{"compound": "HgCr₂O₄", "space_group": "Fd3̄m", "method": "r2SCAN+U", "mean spins with what they induce (Cr) [μB]": 3}
{"compound": "SrGeRuO₆", "space_group": "P3̄1c", "method": "DFT (r2SCAN)", "mean spins with what they induce (Ru) [μB]": 1.89}
{"compound": "SrLaIrO₆", "space_group": "P3̄1c", "method": "DFT (r2SCAN)", "mean spins with what they induce (Ir) [μB]": 1.98}
{"compound": "EuIrGe₃", "space_group": "I4mm", "method": "r2SCAN+U", "mean spins with what they induce (Eu) [μB]": 6.97}
{"compound": "V₂MoO₆", "space_group": "P4₂/mnm", "method": "DFT (r2SCAN)", "mean spins with what they induce (V) [μB]": 1.99}
{"compound": "Li₆MnS₄", "space_group": "P4₂/nmc", "method": "DFT (r2SCAN)", "mean spins with what they induce (Mn) [μB]": 5}
{"compound": "ordered K₀.₅Na₀.₅FeBr₃", "space_group": "C2/c", "method": "r2SCAN+U+rVV10", "mean spins with what they induce (Fe) [μB]": 4}
{"compound": "TiV₂Sb", "space_group": "P4₂/mmc", "method": "DFT (r2SCAN)", "remark": "With all its spins parallel, the crystal lies 40 meV per spin above this order in r2SCAN, which is far less than in the model. So its spins don't follow the model, and none of these values can be relied on", "mean spins with what they induce (V) [μB]": 1.35}
{"compound": "Mg₃MnS₄", "space_group": "P2/c", "method": "DFT (r2SCAN)", "mean spins with what they induce (Mn) [μB]": 5}
{"compound": "TiVMn₂", "space_group": "P4/mmm", "method": "DFT (r2SCAN)", "remark": "may be wrong, to judge by measurements", "mean spins with what they induce (V) [μB]": 1.68, "mean spins with what they induce (Mn) [μB]": 1.32}
{"compound": "SrPd₂F₁₁", "space_group": "I4/mcm", "method": "DFT (r2SCAN)", "mean spins with what they induce (Pd) [μB]": 0.49}
{"compound": "CoF₂", "space_group": "Pbcn", "method": "r2SCAN+U", "mean spins with what they induce (Co) [μB]": 3}
{"compound": "Nd₂MgRuO₆", "space_group": "P2₁/c", "method": "DFT (r2SCAN)", "mean spins with what they induce (Ru) [μB]": 2}
{"compound": "KGdP₂O₇", "space_group": "C2", "method": "DFT (r2SCAN)", "mean spins with what they induce (Gd) [μB]": 7}
{"compound": "CaFeCoSi2", "space_group": "I-4m2", "method": "DFT (r2SCAN)", "mean spins with what they induce (Fe) [μB]": 0.96}
{"compound": "quadruple perovskite SmCu3Mn4O12", "space_group": "Im-3", "method": "DFT (r2SCAN)", "mean spins with what they induce (Mn) [μB]": 2.49}
{"compound": "NaSr₃MoO₆", "space_group": "C2/c", "method": "r2SCAN+U", "mean spins with what they induce (Mo) [μB]": 1}
{"compound": "AgCrSnS₃", "space_group": "Cmcm", "method": "DFT (r2SCAN)", "mean spins with what they induce (Cr) [μB]": 3}
{"compound": "CaScSb", "space_group": "P4/nmm", "method": "DFT (r2SCAN)", "remark": "With all its spins parallel, the crystal lies 1.8 meV per spin above this order in r2SCAN+rVV10, which is far more than in the model. So its spins don't follow the model, and none of these values can be relied on", "mean spins with what they induce (Sc) [μB]": 0.63}
{"compound": "Sr2MnO3Cl", "space_group": "P4/nmm", "method": "DFT (r2SCAN)", "mean spins with what they induce (Mn) [μB]": 3.99}
{"compound": "CaTi₂S₄", "space_group": "C2/m", "method": "DFT (r2SCAN)", "mean spins with what they induce (Ti) [μB]": 1}
{"compound": "NiMn₃Cr₈S₁₆", "space_group": "R3m", "method": "DFT (r2SCAN)", "mean spins with what they induce (Ni) [μB]": 2}
{"compound": "WOCl3", "space_group": "P42/mnm", "method": "r2SCAN+U+rVV10", "mean spins with what they induce (W) [μB]": 1}
{"compound": "quadruple perovskite PrCu₃Mn₄O₁₂", "method": "DFT (r2SCAN)", "mean spins with what they induce (Mn) [μB]": 2.49}
{"compound": "Co₃Al₂Si₃O₁₂", "space_group": "Ia3̄d", "method": "r2SCAN+U", "mean spins with what they induce (Co) [μB]": 3}
{"compound": "ErMnO3", "space_group": "P63cm", "method": "r2SCAN+U", "mean spins with what they induce (Mn) [μB]": 4}
{"compound": "RbFe2Cl8", "space_group": "C2/m", "method": "DFT (r2SCAN)", "mean spins with what they induce (Fe) [μB]": 4.48}
{"compound": "CuC₁₀N₃H₉Cl₂", "space_group": "C2", "method": "r2SCAN+rVV10", "mean spins with what they induce (Cu) [μB]": 1}
{"compound": "CsPbVBr₆", "space_group": "C2", "method": "r2SCAN+U+rVV10", "mean spins with what they induce (V) [μB]": 2}
{"compound": "In₃CrCl₆", "space_group": "R3̄c", "method": "r2SCAN+U+rVV10", "mean spins with what they induce (Cr) [μB]": 3}
{"compound": "LiVSi2O6", "space_group": "C2/c", "method": "r2SCAN+U", "mean spins with what they induce (V) [μB]": 2}
{"compound": "YAg2F6", "space_group": "Immm", "method": "DFT (r2SCAN)", "mean spins with what they induce (Ag) [μB]": 0.50}